Computed values

Q: What does DD-PBE0 on HSE06 geometries give for Ga on Al's site next to Ga on Al's site in α-Al2O3 (space group R-3c) (charge +1, spin 1/2, about C1 symmetry, nucleus: O with 3 Al at 1.85 to 2.01 Å and 1 Ga at 1.89 Å, 2.89 Å from the atom with the most spin)?
A: The isotropic ¹⁷O HFCC is -0.95 MHz, the uniaxial hyperfine constant b of the oxygen-17 nucleus (A∥ = a + 2b) is -4.02 MHz, the nuclear quadrupole coupling constant of ¹⁷O is -3.05 MHz and the local spin population from Voronoi analysis is 0.020 electrons.

Q: What does PBEsol on HSE06 geometries give for the Y$_{\mathrm{Hf}}$-Al$_{\mathrm{Hf}}$ associate in o-HfO$_2$ (space group Pca2$_1$, no. 29) (charge -1, spin 1/2, about C1 symmetry, nucleus: O with 1 Al at 1.99 Å, 2 Hf at 2.06 to 2.19 Å and 1 O at 2.28 Å, 2.28 Å from the atom with the most spin) (remark: this charge is never the stable one; the electron may be partly the host's own)?
A: The isotropic ¹⁷O HFCC is -36.8 MHz, the uniaxial hyperfine constant b of the oxygen-17 nucleus (A∥ = a + 2b) is -47.0 MHz, the nuclear quadrupole coupling constant of ¹⁷O is -3.82 MHz and the local spin population from Voronoi analysis is 0.301 electrons.

Task: estimate the DD-PBE0 on HSE06 geometries result for Se$_{\mathrm{O}}$ in monoclinic ZrO$_2$ (space group P2$_1$/c, no. 14) (charge +3, spin 1/2, on the O site with 3 Zr at a mean 2.09 Å, about C1 symmetry, nucleus: O with 4 Zr at 2.11 to 2.33 Å, 3.07 Å from the atom with the most spin) (remark: this charge is never the stable one).
Answer: isotropic ¹⁷O HFCC -4.26 MHz, uniaxial hyperfine constant b of the oxygen-17 nucleus (A∥ = a + 2b) -2.27 MHz, nuclear quadrupole coupling constant of ¹⁷O -0.93 MHz and local spin population from Voronoi analysis 0.017 electrons

Task: estimate the r²SCAN on HSE06 geometries result for Br$_{\mathrm{O}}$ in beta-Ga$_2$O$_3$ (charge +2, spin 1/2, on the O site with 3 Ga at a mean 1.91 Å, about C1 symmetry, nucleus: O with 3 Ga at 1.85 to 1.92 Å, 2.82 Å from the atom with the most spin) (remark: this charge is never the stable one; in a test radical the isotropic part was over 25% off the all-electron value).
Answer: isotropic ¹⁷O HFCC -7.67 MHz and uniaxial hyperfine constant b of the oxygen-17 nucleus (A∥ = a + 2b) -6.39 MHz